{"formula": "HfZrO4", "sg": "Pc", "case": "vacancy-Sc pair (VO–ScHf), O site, CN = 2 Hf + 1 Zr, ⟨d⟩ = 2.11 Å, M = 1 μB (q = -2) and 0 μB (q = -3), metastable geometry for q = -2", "xc": "HSE", "remark": "the pair isn't bound at some charges; the host also self-traps holes; such energies were too low in their lab check", "vertical photoluminescence energy for hole capture at charge -3 [eV]": 4.23}
{"formula": "amorphous In-Ga oxide (In:Ga = 1:2)", "case": "O atom (neighbours Ga at 1.91 Å (which has 5 O), Ga at 2.00 Å (5 O), In at 2.10 Å (5 O)), defect-free, quenched sample 3, 1 eV broadening, energy scale calibrated to ZnO's measured peak", "xc": "r2SCAN with half a core hole", "remark": "not checked against measurements; a learned potential made the glass", "σ_peak (O K-edge absorption, 1st of 5 peaks) [Mb]": 0.80, "maximum cross-section σ_max of O K-edge absorption peak 2 of 5 [Mb]": 0.94, "oxygen K-edge X-ray absorption cross section at peak 3 of 5 [Mb]": 0.94, "σ_peak (O K-edge, peak 4 of 5) [Mb]": 0.87, "σ_peak (O K-edge, peak 5 of 5) [Mb]": 0.59}
{"formula": "amorphous 3:2:1 indium-gallium-zinc oxide", "case": "In atom (neighbours O at 2.04, 2.11, 2.23, 2.23 and 2.36 Å; H at 1.78 Å; nearest metal Ga at 3.09 Å; 1.78 Å from the defect) at interstitial H (charge -1; as H on metal; nearest metals In at 1.8 Å, In at 2.2 Å, Zn at 2.8 Å, In at 3.2 Å and Ga at 3.4 Å)", "xc": "r²SCAN", "remark": "such values missed their lab check, which had only other elements; a learned potential made the glass; usually not the lowest form at this charge; the sign means little, as η is near 1", "¹¹⁵In NMR quadrupolar coupling parameter C_Q [MHz]": 271, "quadrupolar asymmetry": 1}
{"formula": "cubic Y2O3", "sg": "Ia-3", "case": "Ge on Y's site next to Si on Y's site, charge +2, C1 symmetry", "xc": "r²SCAN", "average distance between the defect Si atom and 4 neighboring O atoms [Å]": 1.684, "total spin magnetic moment [μB]": 0}
{"formula": "clean (111) facet of bixbyite-structured In2O3", "case": "F atom (in F5W; bonded to W; F-W 1.83 Å; one of 2 alike) of reacted WF6 (split into F5W (on In and O) and F (on In)), coverage 0.56 × 10¹⁴ cm⁻²", "xc": "HSE06 ΔSCF on r2SCAN+rVV10 geometries", "remark": "not checked against measurements; other products may be lower; less sure, as electrons probably drifted into a level that the hole pulls down", "chemical shift ΔE_b of the fluorine 1s binding energy relative to fluorine bonded to tungsten in WF6 vapour [eV]": -1.80}
{"formula": "Br adatom on Br-precovered (6.5 per nm²), Si-terminated tetragonal MoSi2(112)", "case": "periodic surface cell of 1.24 square nanometres", "xc": "r2SCAN+rVV10//rev-vdW-DF2", "remark": "the same calculation in rev-vdW-DF2 missed its lab check on clean surfaces; the surface itself rearranges; the layer has a lower arrangement that the search missed", "adsorption energy, with more negative values meaning stronger binding [eV]": -2.80, "adsorption energy difference from the bare surface (positive if weaker) [eV]": 0.56}
{"formula": "wz-GaN:Mg,Zr with 16.7% Mg and 16.7% Zr as percentages of all cation sites", "case": "(0001) film, +2% biaxial strain, one Ga32Mg8Zr8N48 SQS, lowest-barrier unconstrained switching path found, 48 f.u.", "xc": "GGA-PBEsol", "remark": "not checked against measurements", "ferroelectric switching barrier [meV per formula unit]": 72.4}
{"formula": "α-cristobalite SiO2(101) surface with 4.9 single silanol groups per nm²", "case": "O atom (in ClHO2V; bonded to V) of the adsorbed product of the step O-VOCl2* + H2O → O-VOCl(OH)* + HCl (earlier: VOCl3 binds at O-H and loses Cl as HCl), coverage 0.61 × 10¹⁴ cm⁻²", "xc": "r2SCAN ΔSCF on r2SCAN+rVV10 geometries", "remark": "its lab check passed, but had no case like this; the product may have lower forms", "O 1s BE (vs. E_vac of the adsorbate-free surface, one-point calibration to experiment) [eV]": 537.17, "E_B(O 1s) − E_B(substrate O 1s) [eV]": -0.80, "O 1s BE shift from the substrate line (initial-state part only) [eV]": 0.50, "screening component of the substrate-referenced oxygen 1s binding-energy shift [eV]": -1.30}
{"formula": "amorphous Ga2O3", "case": "O atom (neighbours Ga at 1.79 Å (which has 4 O), Ga at 1.88 Å (5 O), Ga at 1.99 Å (5 O); 1.44 Å from the defect) at an O vacancy (charge +2; the missing O was bonded to 3 Ga; nearest metals Ga at 1.6 Å, Ga at 2.1 Å, Ga at 2.2 Å, Ga at 3.1 Å and Ga at 3.3 Å)", "xc": "HSE06 ΔSCF on r2SCAN geometries", "remark": "not checked against measurements; a learned potential made the glass; includes a lasting rearrangement of the glass; without the cell's charged background, about 0.2 eV higher per unit of positive charge", "O 1s XPS binding energy shift vs. the mean over O atoms in the defect-free film [eV]": 0.26}
{"formula": "decomposition of surface-bound CF4 to surface-bound CF3 and fluorine adatom on Rh(100)", "xc": "harmonic transition-state theory on rev-vdW-DF2", "remark": "this method missed its lab check on barriers; the program warned about an electronic state", "log₁₀ of the forward rate constant k_f (s⁻¹) at 200 °C": -4.8, "log₁₀ of the forward rate constant k_f (s⁻¹) at 300 °C": -1.6, "log₁₀ of the forward rate constant k_f (s⁻¹) at 400 °C": 0.7, "common logarithm of the rate constant of the back reaction in s⁻¹ per site, at 300 °C and unit coverages": -5.5, "log10 of the reaction probability per gas-surface collision at 300 °C": -15.1}
{"formula": "InP", "case": "Si at the In position (SiIn), in the q = +1 charge state", "xc": "PBEsol (partly with r2SCAN force constants) + T-matrix", "remark": "not checked against measurements; the defect's scattering is probably a little low; a charged defect's resonance can depend on the cell's size", "frequency of the lowest phonon-scattering resonance, sharp or broad, determined from scattering phase shifts [THz]": 2.9}
{"formula": "amorphous oxide of In and Ga in the atomic ratio 1:5", "case": "O atom (bonded to 3 Ga; 2.74 Å from the defect) at interstitial H (charge -1; as a hydroxyl; nearest metals Ga at 2.5 Å, In at 2.7 Å, Ga at 2.7 Å, Ga at 2.9 Å and Ga at 2.9 Å)", "xc": "r²SCAN", "remark": "not checked against measurements; a learned potential made the glass; metals trap two of the electrons, and in HSE06 such forms are almost never as stable as charge +1; without the cell's charged background, about 0.2 eV higher per unit of positive charge; with the core hole its sign may differ", "O 1s XPS binding energy shift (initial-state approximation) referenced to the mean of all O sites in the defect-free film [eV]": -0.55, "O 1s binding energy shift without final-state effects, relative to the same atom in the absence of the defect [eV]": 0.00}
{"formula": "amorphous 2:3:1 indium-gallium-zinc oxide", "case": "In atom (bonded to 6 O; 3.31 Å from the defect) at interstitial H (charge -1; as H on metal; nearest metals In at 2.0 Å, In at 2.0 Å, Ga at 2.6 Å, Zn at 3.2 Å and In at 3.3 Å)", "xc": "r²SCAN", "remark": "not checked against measurements; a learned potential made the glass; usually not the lowest form at this charge; without the cell's charged background, about 0.2 eV higher per unit of positive charge; with the core hole its sign may differ", "In 1s XPS binding energy shift (initial-state approximation) referenced to the mean of all In sites in the defect-free film [eV]": -0.24, "In 1s binding energy shift without final-state effects, relative to the same atom in the absence of the defect [eV]": -0.07}
{"formula": "amorphous In-Zn oxide (In:Zn = 1:3)", "case": "O atom (bonded to 4 In; 2.74 Å from the defect) at an O vacancy (charge +2; the missing O was bonded to 2 In and 2 Zn; nearest metals Zn at 2.1 Å, Zn at 2.5 Å, In at 2.5 Å, Zn at 2.9 Å and In at 2.9 Å)", "xc": "r²SCAN", "remark": "not checked against measurements; a learned potential made the glass; includes a lasting rearrangement of the glass; without the cell's charged background, about 0.2 eV higher per unit of positive charge; with the core hole its sign may differ", "O 1s XPS binding energy shift (initial-state approximation) referenced to the mean of all O sites in the defect-free film [eV]": 0.19, "O 1s binding energy shift without final-state effects, relative to the same atom in the absence of the defect [eV]": 0.19}
{"formula": "H interstitial defect near the Al2SiO5–GaN(0001) interface", "case": "amorphous Al2SiO5 side of interface 1, 1.8 Å in, GaN Ga face (0001), bonds to 1 O when q = +1, to 1 Si when q = -1", "xc": "r²SCAN", "remark": "one site in one model; shallow levels aren't counted; includes a wider rearrangement of the stack; its depth differs with its charge", "lowest-energy charge state with the Fermi level at the GaN valence band edge [e]": 1, "charge state with the lowest formation energy for E_F at the CBM of GaN [e]": -1}
{"formula": "Os", "sg": "P63/mmc", "case": "(0001) surface, 17.3 Å slab, relaxed in the 1×1 cell, cut between atomic planes 2.16 Å apart, for the Os atom 2.08 Å below the outermost atom", "xc": "r²SCAN", "outward displacement from the ideal bulk position [Å]": 0.01, "displacement parallel to the surface from the ideal bulk site [Å]": 0.00, "Bader charge [e]": 0.09, "nearest-neighbor Os-Os distance [Å]": 2.611}
{"formula": "reaction Ni(CH2CHCH2)(Cp)* + H* → Ni(Cp)* + CH3CHCH2* on Ni(111)", "xc": "harmonic transition-state theory on r2SCAN+rVV10//rev-vdW-DF2", "remark": "the same calculation in rev-vdW-DF2 missed its lab check on barriers; the program warned about an electronic state; the path may rise further; only an estimate, as no saddle converged", "log10 of the forward rate constant in s⁻¹ at 200 °C, per site at unit coverages": 2.5, "log10 of the forward rate constant in s⁻¹ at 300 °C, per site at unit coverages": 4.2, "log10 of the forward rate constant in s⁻¹ at 400 °C, per site at unit coverages": 5.5, "common logarithm of the rate constant of the back reaction in s⁻¹ per site, at 300 °C and unit coverages": -7.0}
{"formula": "gaseous Si(OMe)3(OiPr)", "case": "name: isopropoxytrimethoxysilane", "xc": "binary-encounter-Bethe (BEB) theory on G0W0 levels//ωB97X-D3(BJ)", "remark": "not checked against measurements", "total electron impact ionisation cross-section at 100 eV [Å²]": 26.8, "total electron impact ionisation cross-section at 200 eV [Å²]": 21.9, "total electron impact ionisation cross-section at 500 eV [Å²]": 13.1, "total electron impact ionisation cross-section at 1000 eV [Å²]": 8.01}
{"formula": "antipolar orthorhombic (Pbca) Hf0.5Zr0.5O2 with Ba on 3.12% of the cation sites and compensating vacancies on 1.56% of the O sites", "case": "clamped to the polar phase's (001) plane at +2% biaxial strain, in its own lowest orientation, one quasi-random Zr16Hf15BaO63 cell", "xc": "GGA-PBEsol", "remark": "not checked against measurements", "ΔE relative to the polar Pca2_1 film [meV per formula unit]": -27.3}
{"formula": "amorphous In-Ga-Zn oxide (In:Ga:Zn = 1:1:2)", "case": "O atom (bonded to 1 Ga and 2 Zn; 2.82 Å from the defect) at an O vacancy holding one H (charge -1; as H on metal; the missing O was bonded to 1 Ga and 2 Zn; nearest metals Zn at 1.6 Å, Ga at 1.7 Å, Zn at 2.1 Å, Zn at 3.2 Å and Ga at 3.3 Å)", "xc": "HSE06 on r2SCAN geometries", "remark": "such values missed their lab check; a learned potential made the glass; it may ionize in a larger cell; metals trap two of the electrons, and in HSE06 such forms are almost never as stable as charge +1", "¹⁷O quadrupolar coupling constant C_Q [MHz]": -2.67}
{"formula": "decomposition of surface-bound CHCCHCCH to surface-bound CHCCHCC and hydrogen adatom on Ir(100)", "xc": "rev-vdW-DF2", "stretched C-H bond length in the TS geometry (bond breaking) [Å]": 1.51, "ν_imag of the transition state (magnitude, slab frozen) [cm⁻¹]": 863, "net atomic Bader charges summed over the adsorbate in the transition state [e]": -0.79, "zero-point energy correction to the forward activation energy [eV]": -0.14}
{"formula": "perovskite SrHfO3 with 1 Zn for Sr in 8 formula units", "case": "stress-free, space group Pm, pseudocubic axes a ≤ b ≤ c", "xc": "r2SCAN+rVV10", "remark": "not checked against measurements; includes local shifts around the defects", "average polar displacement of Hf along a [Å]": 0.021, "mean Hf polar displacement along the b axis [Å]": 0.046, "mean Hf polar displacement along the c axis [Å]": 0.000, "ionic polarization P_ion (nominal charges) [μC/cm²]": 12.6}
{"formula": "tetragonal CuAl2", "sg": "I4/mcm", "case": "sulfur atoms randomly occupying aluminum lattice sites, 9% of Al sites, equivalent to 6.2 per 100 total lattice sites, no thermal vibrations, isotropic average", "xc": "PBEsol + Kubo-Greenwood", "remark": "many defects may have changed form on relaxing", "residual electrical resistivity [micro-ohm cm]": 54.9, "residual resistivity per unit defect concentration [μΩ cm per % of sites]": 8.9}
{"formula": "S diffusion into the Ru(10-11) surface", "case": "S coverage 1.5 nm⁻², inward, lowest-energy surface site → lowest-energy site at 2.15–4.3 Å depth", "xc": "RPBE + harmonic transition-state theory on rescaled rev-vdW-DF2 geometries and vibrations", "remark": "not checked against measurements; the saddle leads to a state with a displaced host atom", "log10 k (k in s⁻¹) at 200 °C": -48.5, "log10 k (k in s⁻¹) at 300 °C": -37.8, "log10 k (k in s⁻¹) at 400 °C": -30.3}